First-principles data

r²SCAN+rVV10 run on La2VTe4 [P21/m] finished: formation energy = -1.5 eV/atom
r2SCAN run on orthorhombic Ni₅Zn(0 1 0) surface [Pmmn] finished: work function φ = 4.9 eV
r²SCAN+rVV10 run on tetragonal Ru₃As₂ [P-4m2] finished: mass density = 9.76 g/cm³, formation energy with respect to competing phases = 330 meV per atom, cohesive energy of the solid = 5.19 eV/atom, electronic DOS g(E_F) = 0.82 per eV per atom
r2SCAN run on tetragonal Co₂CuAl₃(1 1 0) surface [P4/mmm] finished: work function φ = 4.7 eV
r²SCAN+rVV10 run on monoclinic V₂Se₃ [C2/m] finished: mass density = 5.69 g/cm³, cohesive energy of the solid = 4.56 eV/atom, electronic DOS g(E_F) = 0.489 per eV per atom
r2SCAN run on tetragonal FeCo₄Ga₃ [P4/mmm] finished: maximum local moment m_max = 3.09 Bohr magnetons, saturation magnetization = 0.00 T, Fermi-level spin polarization magnitude = 0.00 %, energetic preference for ferromagnetism over the lowest-lying alternative ordering = -15 meV per magnetic atom
r2SCAN run on rhombohedral Y₂MoFe₃ [R-3m] finished: modulus of elasticity in shear = 43 GPa, Young's modulus of elasticity = 113 GPa
revTPSS run on antiperovskite Fe₃ZnN finished: mass density = 7.78 g/cm³, electronic DOS g(E_F) = 0.89 per eV per atom
r²SCAN+U run on monoclinic Fe₈Ti₃O₁₈ [Cm] finished: incompressibility = 104 GPa
r2SCAN run on GaHfN2 [P3m1] finished: mass density = 9.95 g/cm³, formation energy with respect to competing phases = 65 meV per atom, cohesive energy of the solid = 5.94 eV/atom, electronic DOS g(E_F) = 0.16 per eV per atom
r²SCAN+rVV10 run on monoclinic ArSe₂ [C2/c] finished: mass density = 3.26 g/cm³, formation energy with respect to competing phases = 49 meV per atom, cohesive energy of the solid = 1.79 eV/atom
r2SCAN run on hexagonal ErZn₂ [P6/mmm] finished: mass density = 8.58 g/cm³, electronic DOS g(E_F) = 0.518 per eV per atom
r2SCAN run on hexagonal CrTe [P6₃/mmc] finished: incompressibility = 65 GPa
r2SCAN run on triclinic K₈MnGa₄Al₃O₁₆(OH)₄ [P1] finished: calculated band gap = 0.9 eV
r2SCAN run on triclinic Y₂Fe₂GaGe₂Si [P1], NM calculation finished: formation energy = -0.5 eV/atom
an optimally tuned hybrid (PBE-based) run on orthorhombic Te₂SO₇ [Pmn2₁] finished: tuned SR EXX fraction = 23.8 %, spread of the Wannier function used for tuning = 0.93 Å²